Calculated properties

* amorphous 3:2:1 indium-gallium-zinc oxide, O atom (neighbours Ga at 1.93 Å (which has 4 O), In at 2.18 Å (6 O), In at 2.26 Å (4 O), In at 2.27 Å (6 O); 2.56 Å from the defect) at an O vacancy (charge 0; the missing O was bonded to 2 In and 1 Ga; nearest metals In at 1.5 Å, In at 1.8 Å, Ga at 2.2 Å, In at 3.6 Å and Ga at 3.7 Å): r2SCAN with half a core hole (remark: such values missed their lab check; a learned potential made the glass; the structure isn't a minimum in HSE06) shift of the onset of the O K-edge absorption (relative to the same atom without the defect) -0.81 eV, shift of the centroid of the O K-edge absorption (relative to the same atom without the defect) -0.25 eV
* amorphous 1:2:1 indium-gallium-zinc oxide, O atom (neighbours Ga at 1.82 Å (which has 4 O), Ga at 1.87 Å (4 O), In at 2.27 Å (6 O); 2.66 Å from the defect) at an O vacancy (charge +2; the missing O was bonded to 2 Ga and 1 Zn; nearest metals Ga at 2.5 Å, Zn at 2.7 Å, Ga at 2.7 Å, Ga at 2.9 Å and Ga at 3.1 Å): r2SCAN with half a core hole (remark: such values missed their lab check; a learned potential made the glass) shift of the onset of the O K-edge absorption (relative to the same atom without the defect) -0.31 eV, shift of the centroid of the O K-edge absorption (relative to the same atom without the defect) -0.26 eV
* a-InGaZnO4 (low density, 5.53 g/cc), O atom (of those within 4 Å) whose 1s level changes most at an O vacancy (charge 0): r2SCAN with half a core hole (remark: such values missed their lab check; a learned potential made the glass; some sites may ionize in a larger cell; some sites include a lasting rearrangement of the glass) shift of the onset of the O K-edge absorption (relative to the same atom without the defect, highest of 32 sites) 0.69 eV, scatter (1σ) of the shift of the onset of the O K-edge absorption (over 32 sites) 0.40 eV, shift of the onset of the O K-edge absorption (relative to the same atom without the defect, mean over the 5 sites where it's bonded to 2 Ga and 1 Zn) -0.37 eV, shift of the onset of the O K-edge absorption (relative to the same atom without the defect, mean over the 5 sites where it's bonded to 2 In and 1 Ga) -0.31 eV, shift of the onset of the O K-edge absorption (relative to the same atom without the defect, mean over the 4 sites where it's bonded to 1 In and 2 Ga) -0.46 eV, shift of the onset of the O K-edge absorption (relative to the same atom without the defect, mean over the 7 sites where it's bonded to 1 In, 1 Ga and 1 Zn) -0.44 eV
* amorphous Ga-Zn oxide (Ga:Zn = 1:2), O atom (neighbours Zn at 1.92 Å (which has 4 O), Zn at 1.93 Å (4 O), Zn at 2.02 Å (3 O), Zn at 2.06 Å (5 O); 3.53 Å from the defect) at an O vacancy (charge 0; the missing O was bonded to 1 Ga and 3 Zn; nearest metals Zn at 1.7 Å, Zn at 1.8 Å, Zn at 1.9 Å, Ga at 3.0 Å and Zn at 3.2 Å): r2SCAN with a full core hole (remark: such values missed their lab check; a learned potential made the glass; includes a lasting rearrangement of the glass) shift of the onset of the O K-edge absorption (relative to the same atom without the defect) -0.19 eV, shift of the centroid of the O K-edge absorption (relative to the same atom without the defect) 0.11 eV
* Ga-Zn-O in the amorphous phase (Ga:Zn at. ratio 1:1), O atom (neighbours Ga at 1.83 Å (which has 4 O), Ga at 1.87 Å (4 O), Ga at 2.18 Å (6 O); 2.01 Å from the defect) at an O vacancy (charge +2; the missing O was bonded to 2 Ga and 1 Zn; nearest metals Zn at 1.6 Å, Ga at 2.2 Å, Ga at 2.6 Å, Zn at 3.2 Å and Ga at 3.3 Å): r2SCAN with a full core hole (remark: such values missed their lab check; a learned potential made the glass; includes a lasting rearrangement of the glass) shift of the onset of the O K-edge absorption (relative to the same atom without the defect) 0.54 eV, shift of the centroid of the O K-edge absorption (relative to the same atom without the defect) -0.42 eV
* In-Ga-O in the amorphous phase (In:Ga at. ratio 3:1), O atom (of a hydroxyl; neighbours In at 2.29 Å (which has 6 O), In at 2.40 Å (6 O), In at 2.44 Å (6 O); H at 0.981 Å; 0.98 Å from the defect) at interstitial H (charge +1; as a hydroxyl; nearest metals In at 2.5 Å, In at 2.7 Å, In at 2.9 Å, In at 3.2 Å and In at 3.3 Å): r2SCAN with a full core hole (remark: such values missed their lab check; a learned potential made the glass) shift of the onset of the O K-edge absorption (relative to the same atom without the defect) 1.82 eV, shift of the centroid of the O K-edge absorption (relative to the same atom without the defect) 1.25 eV
* amorphous In-Zn oxide (In:Zn = 1:2), O atom (neighbours Zn at 1.96 Å (which has 4 O), In at 2.15 Å (5 O), In at 2.15 Å (4 O), Zn at 2.21 Å (5 O); 2.2 Å from the defect) at an O vacancy (charge +2; the missing O was bonded to 1 In and 3 Zn; nearest metals Zn at 2.0 Å, Zn at 2.1 Å, Zn at 2.5 Å, In at 2.8 Å and In at 2.9 Å): LAK with a full core hole on r2SCAN geometries (remark: such values missed their lab check; a learned potential made the glass; includes a lasting rearrangement of the glass) shift of the onset of the O K-edge absorption (relative to the same atom without the defect) 0.28 eV, shift of the centroid of the O K-edge absorption (relative to the same atom without the defect) -0.19 eV
* In-Zn-O in the amorphous phase (In:Zn at. ratio 1:1), O atom (neighbours Zn at 1.93 Å (which has 4 O), Zn at 2.04 Å (4 O), In at 2.21 Å (5 O), In at 2.47 Å (6 O); 2.46 Å from the defect) at an O vacancy (charge 0; the missing O was bonded to 2 In and 2 Zn; nearest metals Zn at 1.7 Å, In at 1.8 Å, In at 2.1 Å, Zn at 2.3 Å and Zn at 3.0 Å): r2SCAN with a full core hole (remark: such values missed their lab check; a learned potential made the glass) shift of the onset of the O K-edge absorption (relative to the same atom without the defect) -0.14 eV, shift of the centroid of the O K-edge absorption (relative to the same atom without the defect) -0.16 eV